Calculated properties

PrOsPO in P4/nmm by r2SCAN meta-GGA -> interband ε2 (0.5 eV) 0.84, interband ε2 (0.75 eV) 2.9, interband ε2 (1 eV) 3.6, interband ε2 (1.25 eV) 3.5, interband ε2 (1.5 eV) 3.9, interband ε2 (2 eV) 12